[r²SCAN+rVV10] C6H7N3OS (P-1): energy separation between the two highest valence bands = 0.06 eV
[r²SCAN+rVV10] Rb2LiNbS4 (P-1): energy separation between the two highest valence bands = 0.02 eV